crystal	case	method	remark	shortest Hf–O bond length [Å]	length of the longest hafnium–oxygen bond [Å]	shortest Hf–F bond length [Å]	length of the longest hafnium–fluorine bond [Å]	length of the Hf-F bond to the adsorbed species [Å]
am-HfO<sub>2</sub> with a surface F concentration of 6.7 at./nm²	surface Hf atom (bonded to 3 O and 3 F, and to F of the adsorbate; 2.7 Å below the adsorbate-free surface's top heavy atom) beside intact adsorbed HF, coverage 0.84 per nm²	r²SCAN+rVV10	one small patch, and a learned potential made the glass; the surface is metastable, as it has a lower form; at best metastable, as a reacted form is lower; a bond of the surface opens	1.97	2.05	2.19	2.21	2.18